{"formula": "CSb2Ta2", "sg": "R-3m", "xc": "DFT (LDA)", "calculated bandgap energy [eV]": 0.00}
{"formula": "ordered InAs0.8Sb0.2", "sg": "Cm", "case": "neutral V_{In} defect (next to 4 As), supercell size: 30 atoms, reference: pure elements", "xc": "DFT-PBEsol", "remark": "doubtful", "E_f [eV]": 3.09}
{"formula": "Ag5Ge2O6", "sg": "P-31m", "case": "neutral V_{Ag} defect (10-fold site), supercell size: 39 atoms, reference: pure elements", "xc": "AM05", "remark": "doubtful: it includes the strain energy of another functional's geometry", "E_f [eV]": -0.26}
{"formula": "FeNi7", "sg": "P4/mmm", "case": "neutral Ni_{Fe} defect, simulation box of 32 atoms", "xc": "DFT-PBEsol", "density of electronic states g(E) within roughly 0.4 eV on either side of the Fermi level [states/eV per atom]": 1.301, "spin polarization P close to the Fermi level [%]": -59.14, "net spin magnetization integrated over the cell [μ_B]": 26.07, "maximum local spin moment [μ_B]": 2.791}
{"formula": "cubic TiS2", "sg": "Fd-3m", "case": "Se substituting for S, 3.12% Se", "xc": "DFT-HSE06", "remark": "doubtful: the cell isn't fully relaxed", "calculated largest Eg near the Fermi energy [eV]": 0.240, "calculated electronic gap between occupied and empty levels [eV]": 0.240, "experimental value": "undoped TiS2 (1T, P-3m1): band gap = 0.17 eV"}
{"formula": "GdOSn", "sg": "P4/nmm", "xc": "DFT-r2SCAN", "remark": "doubtful", "density of electronic states g(E) within roughly 0.4 eV on either side of the Fermi level [states/eV per atom]": 0.223}
{"formula": "Cu3La3Pd", "sg": "Imm2", "xc": "r2SCAN+D3(BJ)-ATM", "density of electronic states g(E) within roughly 0.4 eV on either side of the Fermi level [states/eV per atom]": 0.790}
{"formula": "BMn6Si2", "sg": "P-62m", "xc": "DFT (LDA)", "density of electronic states g(E) within roughly 0.4 eV on either side of the Fermi level [states/eV per atom]": 1.035, "spin polarization P close to the Fermi level [%]": 40.75, "maximum local spin moment [μ_B]": 2.425}
{"formula": "Li4SrBi2", "sg": "R-3m", "case": "(10-10) surface, 6.9 Å film", "xc": "DFT-r2SCAN", "E_surf [J/m^2]": 0.74}
{"formula": "Br5ClCs2W", "sg": "I4mm", "case": "neutral W_{i} defect, simulation box of 36 atoms", "xc": "DFT-r2SCAN", "density of electronic states g(E) within roughly 0.4 eV on either side of the Fermi level [states/eV per atom]": 0.741}
{"formula": "Ag2AlMn2S6", "sg": "C2/m", "xc": "MACE-MPA-0 (machine-learned potential)", "remark": "without LO-TO splitting", "maximum zone-center phonon frequency (no LO-TO splitting) [cm^-1]": 355}
{"formula": "A15 PdV3", "case": "Pt_{V} defect, substitution level 1/24", "xc": "WC", "remark": "doubtful: it includes the strain energy of another functional's geometry", "substitutional energy [eV]": -0.95}